DFT results

r2SCAN run on β-Si₃N₄, interstitial C atom, net charge -2, at the N lattice position having 3 Si atoms 1.73 to 1.74 Å away (remark: such values missed their lab check) finished: N 1s initial-state CLS (binding-energy scale, perfect-crystal reference) of one atom at a distance of 0.8 Å from the defect centre = -2.00 eV, initial-state ΔE_B(N 1s), defective minus perfect crystal, for a single atom 2.6 Å from the defect centre (lower signed value of 2 site types there) = -1.68 eV, N 1s BE(defective) − BE(pristine), initial state only, single atom, higher-valued of 2 kinds of site at 2.6 Å from the defect centre = -1.35 eV, N 1s initial-state CLS (binding-energy scale, perfect-crystal reference) of one atom at a distance of 2.7 Å from the defect centre = -0.99 eV, N 1s initial-state CLS (binding-energy scale, perfect-crystal reference) of one atom at a distance of 2.8 Å from the defect centre = -1.56 eV, N 1s initial-state CLS (binding-energy scale, perfect-crystal reference) of one atom at a distance of 3.0 Å from the defect centre = -2.19 eV